Within PBEsol+U, rhombohedral zinc metatitanate in R-3 (R-3 chemical order, 38% hetero-pairs) (remark: doubtful: it includes the strain energy of another functional's geometry) is found to have a ΔE relative to the R-3 ordered structure (25% unlike pairs) of 43.33 meV/atom. rhombohedral NiGeO₃ in R-3 (R-3 chemical order, 62% hetero-pairs) was studied in r2SCAN+rVV10 (remark: not the ground state; doubtful: it includes the strain energy of another functional's geometry), where its ΔE relative to the R-3 ordered structure (25% unlike pairs) equals 156.4 meV/atom.